First-principles data

Crystal  Space group  Functional  Result
Cs₂ZnCl₃F₂  Amm2  DFT-r2SCAN  density of states within about 0.4 eV of the Fermi energy 1.107 states/eV per atom; largest normal-mode wavenumber at the simulation cell's Brillouin-zone center 406.3 cm-1
platinum titanium gallium germanide Pt₄TiGa₃Ge₄  P4̄3m  r2SCAN+SOC  density of states within about 0.4 eV of the Fermi energy 0.333 states/eV per atom
MnHfSb2  P-3m1  AM05  density of states within about 0.4 eV of the Fermi energy 0.558 states/eV per atom; spin polarisation near the Fermi level -2.96 %; largest local spin magnetic moment μ_spin 3.648 μB
Pt₂S₂SeTe  Pm  DFT (LDA)  density of states within about 0.4 eV of the Fermi energy 0.274 states/eV per atom
strontium gold oxide SrAuO₂  R3̄m  DFT (LDA)  density of states within about 0.4 eV of the Fermi energy 1.071 states/eV per atom
FeMn₃Al₂ intermetallic  P4/mmm  HSEsol  density of states within about 0.4 eV of the Fermi energy 0.351 states/eV per atom; spin polarisation near the Fermi level -33.50 %; largest local spin magnetic moment μ_spin 3.915 μB
BaMn₂Pb₂ intermetallic  Fmmm  DFT-HSE06  density of states within about 0.4 eV of the Fermi energy 0.362 states/eV per atom; spin polarisation near the Fermi level -20.36 %; largest local spin magnetic moment μ_spin 4.571 μB
ScTa₂Fe₃ intermetallic  P4/mmm  EV93  density of states within about 0.4 eV of the Fermi energy 0.639 states/eV per atom; spin polarisation near the Fermi level 56.00 %; largest local spin magnetic moment μ_spin 1.044 μB